Simulation summary

* La3Cr2N6 (I4/mmm), (101) surface, 3.7 Å film: PBEsol density of states N(E) averaged over approximately E$_F$ ± 0.2 eV 0.448 states/eV per atom, near-E$_F$ spin polarization 99.74 %
* Cr$_4$GeC$_2$As (P-6m2), (11-20)-oriented surface, 5.9 Å thick: PBEsol density of states N(E) averaged over approximately E$_F$ ± 0.2 eV 0.819 states/eV per atom, near-E$_F$ spin polarization 27.70 %, largest single-site spin moment (m$_{max}$) 1.691 μ_B
* MgAu$_8$Al$_2$ (C2/m), (001)-oriented surface, 12.4 Å thick: r²SCAN density of states N(E) averaged over approximately E$_F$ ± 0.2 eV 0.258 states/eV per atom
* HfTaB4 (P6/mmm), (11-20) surface, 4.7 Å film: PBEsol density of states N(E) averaged over approximately E$_F$ ± 0.2 eV 0.427 states/eV per atom
* FeB-type titanium monosilicide (Pnma), (110)-oriented surface, 6.3 Å thick: r²SCAN density of states N(E) averaged over approximately E$_F$ ± 0.2 eV 0.704 states/eV per atom
* CuP$_4$ (P2$_1$/c): PBEsol density of states N(E) averaged over approximately E$_F$ ± 0.2 eV 0.351 states/eV per atom
* LaYIrGa (Amm2): r2SCAN+SOC density of states N(E) averaged over approximately E$_F$ ± 0.2 eV 0.762 states/eV per atom, avg. Fermi velocity v$_F$ 3.215 10⁵ m/s
* L12 Cu$_3$Zn: LDA density of states N(E) averaged over approximately E$_F$ ± 0.2 eV 0.288 states/eV per atom, avg. Fermi velocity v$_F$ 10.74 10⁵ m/s
* Mg$_4$Pt$_3$ (R-3m), (0001)-oriented surface, 7.1 Å thick: HSE06 (remark: doubtful) density of states N(E) averaged over approximately E$_F$ ± 0.2 eV 0.305 states/eV per atom
* TiIrAu, thin film exposing the (100) face, approximately 13 Å thick, indexed in the ordered unit cell, with Pt on the outermost Au sites: PBEsol (remark: doubtful) density of states N(E) averaged over approximately E$_F$ ± 0.2 eV 0.810 states/eV per atom
* TaW$_3$Mo$_8$ (Immm), (001)-oriented surface, 14.2 Å thick: r²SCAN density of states N(E) averaged over approximately E$_F$ ± 0.2 eV 0.692 states/eV per atom
* La3Rh2NiSn3 (P-62m), (10-10) surface, 12.9 Å film: LDA density of states N(E) averaged over approximately E$_F$ ± 0.2 eV 0.611 states/eV per atom